Crystal, Symmetry, Case, Theory, Remark, Result
F-43m phase of SiGe with Bi-for-Ge substitution at 6.25% of the Ge positions (doping level 1.5×10²¹ cm⁻³), -, "ordered alloy, periodic array of neutral dopants, at the undoped r2SCAN lattice, no spin-orbit coupling", HSE06 on r²SCAN geometries, this method missed its lab check; the Fermi level is uncertain; the sampled k-points may miss some valleys, Fermi level position above the VBM 1.325 eV
a-SiO2 (4.1 OH/nm²), -, "(1-ethyl-1,4-cyclohexadiene)(ethylbenzene)ruthenium adsorbed on a full inhibitor layer of butylphosphonic acid (bound by BuPO3H2 + OH* → PC4H10O3* + H2O; 3.4 per nm²), less one molecule per cell,, 1.45 nm² cell", transition-state theory on optB88-vdW//r²SCAN+rVV10, not checked against measurements; one patch of a glass that a learned potential made; the slab has a lower form; with estimated vibrations, Arrhenius activation energy for molecular desorption (250 °C) 1.33 eV; log10 of the rate constant for non-dissociative desorption in s⁻¹ at 150 °C 3.3; log10 of the rate constant for non-dissociative desorption in s⁻¹ at 250 °C 6.3; log10 of the rate constant for non-dissociative desorption in s⁻¹ at 350 °C 8.3
nickel disilicide (NiSi2), -, "B step edge (close-packed, triangular microfacet) on the (111) face, fluorite structure, unreconstructed, terrace ending in a whole Si-Ni-Si layer, one layer high, from the vicinal (331) surface with terraces 7.7 Å wide, lowest-energy edge termination in PBEsol at midway chemical potentials, whose least coordinated atom is Ni with 6 neighbours, stoichiometric", r²SCAN+rVV10 on rescaled PBEsol geometries, this method missed its lab check, step formation energy E_step per unit cell along the step 416 meV; step energy per unit length 109.4 meV/Å
gaseous AlH3(CO), -, -, PBE0-D3(BJ), -, "molecular dipole moment 1.93 D; ε_HOMO -8.32 eV; calculated HOMO/LUMO gap, ΔE_H-L 6.13 eV; vibrational zero-point energy 70.0 kJ/mol; entropy at 298 K and standard pressure 284 J/(mol K); harmonic IR peak position of the most intense band 704 cm⁻¹"
gold (Au), Fm-3m, "intrinsic stacking fault (ISF) on (111), under 2% compressive biaxial strain in the plane", RPBE on r²SCAN geometries, not checked against measurements, fault energy per unit area 5.6 mJ/m²
Σ29 (423)[11-2] symmetric tilt grain boundary in bcc Nb, -, -, PBEsol + Landauer transport, the same calculation in r2SCAN missed its lab check, resistance–area product (RA) 0.543 fΩ m²; R̄ 50.7 %; Landauer–Büttiker conductance per unit area 0.9326 ×10¹⁵ S/m²
O-site N dopant in amorphous InGaZnO (In/Ga/Zn = 1/2/1), -, "at an O site originally bonded to Zn at 1.99 Å, In at 2.16 Å, Ga at 2.18 Å, In at 2.23 Å", HSE06 hybrid DFT, "a learned potential made the glass; not checked against measurements, and a related check on crystals missed; a single hole may be bound too weakly; one site in one model", effective correlation energy U 1.44 eV
amorphous Ga-Zn oxide (Ga:Zn = 2:1), -, "Ga atom (bonded to 5 O; 3.25 Å from the defect) at an O vacancy holding one H (charge +1; as H on metal; the missing O was bonded to 3 Ga; nearest metals Ga at 1.9 Å, Ga at 2.4 Å, Ga at 2.6 Å, Ga at 3.0 Å and Zn at 3.3 Å)", HSE06 on r²SCAN geometries, such values missed their lab check; a learned potential made the glass; includes a lasting rearrangement of the glass, ⁷¹Ga quadrupole coupling C_Q (eQV_zz/h) -10.2 MHz
elementary step Sc(CH3)Br2* → ScBr2* + CH3* on Al3Sc(111) with mixed Al/Sc termination, -, -, RPBE//rev-vdW-DF2, this method puts whole depositions too far uphill, energy of reaction with all species adsorbed separately 0.10 eV
amorphous TiO2 with 4.1 OH per nm², -, "reaction O-H* + Hf(NMe2)4 → O-Hf(NMe2)3* + HNMe2 (Hf(NMe2)4 = tetrakis(dimethylamido)hafnium) at a full inhibitor layer of 3-hexyne (bound by hexyne + H* → C6H11*; 2.7 per nm²), 1.46 nm² cell", optB88-vdW//r²SCAN+rVV10, not checked against measurements; an unconfirmed saddle; one patch of a glass that a learned potential made, "transition-state level, with the zero of energy at the separated reactants 0.04 eV; E_a from the adsorbed state 0.98 eV; shift of the transition-state energy by the inhibitor, inhibited less uninhibited surface, each at its best site 2.21 eV"
otherwise hydrogen-saturated 2×1 silicon (001) surface, -, "band of the Ge-H stretch of GeH bonded to Ge and two Si (one mode per cell) at the reacting site after the step SiH4(g) → SiH3* + H* (at the two atoms of one dimer (bare Ge and bare Ge)), 2.4 nm² cell", r²SCAN+rVV10, the product may have lower forms, average length of the bonds undergoing the stretching vibration 1.541 Å; longitudinal interatomic force constant (Cartesian IFC) of the bond 15.0 eV/Å²
RuBr4⁺ formation from gas-phase RuOBr4 (e⁻ + RuOBr4 → RuBr4⁺ + O + 2e⁻), -, -, r²SCAN-D4//ωB97X-D3(BJ), not checked against measurements, "E_th (thermochemical, 0 K) 12.29 eV"
gas-phase dissociative ionization e⁻ + Mg(OH)(OtBu) → Mg(OtBu) + OH⁺ + 2 e⁻, -, -, PBE0-D3(BJ)//ωB97X-D3(BJ), not checked against measurements, "E_th (thermochemical, 0 K) 17.32 eV"
clean (0001) face of Al2O3 in the alpha phase, -, "surface Al atom (bonded to 3 O, and to Cl of the adsorbate; 0.5 Å above the adsorbate-free surface's top heavy atom) beside reacted Cl2 (split into Cl (on O) and Cl (on Al)), coverage 0.73 per nm²", r²SCAN ΔSCF on r²SCAN+rVV10 geometries, "its lab check passed, but had no case like this; its calibration, in a metal, may not carry over; other products may be lower", "E_B(Al 2p3/2) (adsorbate-free surface E_vac = 0, calibrated to one experimental line) 77.77 eV"
wurtzite gallium nitride, P63mc, "gallium monovacancy paired with interstitial hydrogen (V_Ga–H_i), charge -1, spin 1/2, about C1 symmetry, nucleus: Ga with 4 N at 1.92 to 1.95 Å, 1.94 Å from the atom with the most spin", HSE06 hybrid DFT, the isotropic part lacks core polarization, isotropic hf interaction constant a of ⁶⁹Ga -95.7 MHz; ⁶⁹Ga anisotropic hyperfine parameter b (A∥ = a + 2b) 3.39 MHz
elementary step CH2C* → CH2* + C* on NbSi2(10-12) with Si termination, -, -, r²SCAN+rVV10//rev-vdW-DF2, not checked against measurements, energy of reaction with all species adsorbed separately 0.36 eV
a-HfO2 (6.7 OH/nm²), -, "reaction HfCl4 → HfCl3* + Cl* at a full inhibitor layer of methanesulfonic acid (bound by MeSO3H + OH* → CH3SO3* + H2O; 4.2 per nm²), less one molecule per cell,, 1.19 nm² cell", HSE06-D3(BJ)//r²SCAN+rVV10, not checked against measurements; one patch of a glass that a learned potential made; the reference layer relaxed to a lower form, "transition-state level, with the zero of energy at the separated reactants -0.49 eV; E_a from the adsorbed state 0.84 eV; shift of the transition-state energy by the inhibitor, inhibited less uninhibited surface, each at its best site 1.88 eV"
the reaction HI* + O* → OH* + I* on Al-terminated Al3Ta(110), -, -, RPBE//rev-vdW-DF2, "the path may rise further; only an estimate, as no saddle converged", barrier height from the separately adsorbed reactants 0.02 eV
the fcc Cu(111) / CsCl-type RuAl(110) junction, -, "listed from the bottom up, matched at 12:5 surface cells, strained by up to 1.9%, each crystal's close-packed rows turned from the last one's by 5°", PBEsol + Landauer transport, the same calculation in r2SCAN missed its lab check on sharp joins of pure metals; an idealized interface; its magnetic state is unsure, spin-up specific resistance 1.96 fΩ m²; AR_↓ 1.96 fΩ m²
unimolecular decomposition MoHF⁻ → F + MoH⁻ in vacuum, -, -, ωB97M-V//ωB97X-D3(BJ), not checked against measurements; a ground state's spin is unsure, dissociation energy at 0 K 5.77 eV
an O vacancy near the interface of amorphous HfO2 on amorphous InGaZnO4, -, "2.0 Å into the amorphous InGaZnO4 from interface 2, total charge +1, reaction: H in the O vacancy → the vacancy + H on a nearby anion", r²SCAN + transition-state theory with a kT/h prefactor, one path at one site in one model; not checked against measurements, log10(k_rev/s⁻¹) with zero-point energy correction at 125 °C -4.4; log10(k_rev/s⁻¹) with zero-point energy correction at 400 °C 2.9
clean Ru(0001) surface, -, "surface Ru atom (bonded to H and 9 Ru, and to 2 B of the adsorbate; level with the adsorbate-free surface's top heavy atom) beside reacted B2H6 (split into B2H5 (on Ru) and H (on Ru)), coverage 0.99 per nm²", PBEsol ΔSCF on r²SCAN+rVV10 geometries, "its lab check passed, but had no case like this; other products may be lower", Fermi-referenced Ru 3d5/2 XPS binding energy calibrated to a single measured peak 279.83 eV; Ru 3d5/2 BE shift from the substrate signal -0.16 eV
WHCl2⁺ formation from gas-phase WH2Cl2 (e⁻ + WH2Cl2 → WHCl2⁺ + H + 2e⁻), -, -, r²SCAN-D4//ωB97X-D3(BJ), not checked against measurements, "E_th (thermochemical, 0 K) 10.97 eV"
step from cyclo[C(CH2CH3)(O)CHCHCHCH]* and O* (initial state) to cyclo[C(CH2CH3)(O)CHCCHCH]* and OH* (final state) on the Rh(211) facet, -, -, harmonic transition-state theory on RPBE//rev-vdW-DF2, -, "log₁₀(k_−1/s⁻¹), reverse step, per site with θ = 1 for each reacting adsorbate, T = 300 °C 8.2"
polar orthorhombic (Pca21) Hf0.5Zr0.5O2 with Cd on 6.25% of the cation sites and compensating vacancies on 3.12% of the O sites, -, "stress-free, one quasi-random Hf15Zr15Cd2O62 cell, single domain, axis 1 the long one and 3 along the polarization as counted from fluorite", GGA-PBEsol, not checked against measurements, "piezoelectric coefficient d33 -1.6 pm/V; piezoelectric coefficient d31 -1.3 pm/V; piezoelectric coefficient d32 -3.0 pm/V; piezoelectric coefficient d15 -1.4 pm/V; piezoelectric coefficient d24 8.1 pm/V; film piezoelectric modulus d33,f under substrate clamping, along c -3.07 pm/V"
isolated neutral Xe–Hf atom pair, -, "lowest electronic state found, spin-unrestricted", scalar-relativistic r²SCAN, -, ⟨S²⟩ at 1.5 Å 1.01; ⟨S²⟩ at 1.6 Å 1.01; ⟨S²⟩ at 1.8 Å 2.32; ⟨S²⟩ at 2 Å 2.27; ⟨S²⟩ at 2.2 Å 2.26; ⟨S²⟩ at 2.4 Å 2.25
substitutional Y on the Zr site with a paired O vacancy at the 180° domain boundary on the (010) plane in polar Pca2₁ ZrO2, -, "with the tetragonal pattern kept and the polar layers in register, charge +1, defect at (0, 0, 0) and (-0.25, -0.25, -0.25) of the non-polar parent's cell, 3-fold O site, one defect per 54 Å² of wall", r²SCAN+rVV10, -, shortest bond length of Y at its most favourable position at the domain wall 2.20 Å; QTAIM (Bader) net charge of Y at its lowest-energy position at the domain wall 2.24 e; shortest bond length of Y in the energetically favored domain 2.12 Å; Bader charge on Y in the energetically favored domain 2.22 e
Si3Ge in the P-4m2 structure with 3.12% substitution of Ge by Ga (3.8×10²⁰ cm⁻³), -, "ordered alloy, periodic array of neutral dopants, at the undoped r2SCAN lattice, no spin-orbit coupling", LAK on r²SCAN geometries, not checked against measurements, ε_v − ε_F 0.178 eV; height of the conduction-band minimum (CBM) above the Fermi energy 1.065 eV
amorphous InGaZnO4, -, "O atom (bonded to 2 Ga and 1 Zn; 2.92 Å from the defect) at an O vacancy holding two H (charge 0; as two H on metals; the missing O was bonded to 2 Ga and 1 Zn; nearest metals Ga at 1.7 Å, Ga at 1.9 Å, Zn at 2.0 Å, Zn at 3.8 Å and In at 3.9 Å)", r2SCAN meta-GGA, not checked against measurements; a learned potential made the glass; with the core hole its sign may differ, "O 1s binding energy shift without final-state effects, relative to the O average in the defect-free film 0.28 eV; change in the atom's initial-state O 1s binding energy on introducing the defect -0.03 eV"
one HF molecule on free-standing monolayer h-BN with a triangular nine-atom hole (six B and three N) whose 9 rim atoms each carry one H, -, in its physisorption well on the way out, r²SCAN+rVV10, -, center-of-mass distance from the midplane of the sheet 1.73 Å; lateral distance of the center of mass from the defect center 1.39 Å; angle between the line from the molecule's F to its H and the normal that points away from the sheet 120 degrees; QTAIM charge of the molecule -0.07 e; shortest contact distance d_min from H in the molecule to N in the sheet 1.75 Å; F-H bond length in the molecule 0.964 Å
gas-phase reaction Al(iPr-amd)(CH3)2 → Al(CH3CH(CH2)NC(CH3)NCH(CH3)CH3)(CH3) + CH4, -, "iPr-amd: N,N'-diisopropylacetamidinate", RPBE//PBE0-D3(BJ), the same calculation in ωB97M-V missed its lab check on main-group barriers, ΔH‡ at 298 K for one step 260.1 kJ/mol
the reactant complex of the gas-phase protolysis InCl3 + HCOOH → In(HCOO)Cl2 + HCl, -, singlet, ωB97X-D3(BJ), -, "ΔS(298 K, 1 bar) relative to separated reactants -154.5 J/(mol K); net Hirshfeld charge on the first reactant moiety -0.16 e"